Computed values

The S-vacancy pair (S_O–V_Si) in alpha-quartz O2Si (energetically preferred configuration in each charge state) was studied in r2SCAN (remark: depends on the cell's size; not checked against measurements), where its pressure coefficient of the transition level's height above the valence band (+2/0) equals -27 meV/GPa and its pressure coefficient of the transition level's depth below the conduction band (+2/0) equals 120 meV/GPa. Within HSE06, the Mg-H pair (Mg_Al–H_i) in rhombohedral AlLaO3 (energetically preferred configuration in each charge state) (remark: rough, as the host's stress is far from linear; not checked against measurements) is found to have a pressure coefficient of the transition level's height above the valence band (0/-2) of 16 meV/GPa and a pressure coefficient of the transition level's depth below the conduction band (0/-2) of -26 meV/GPa.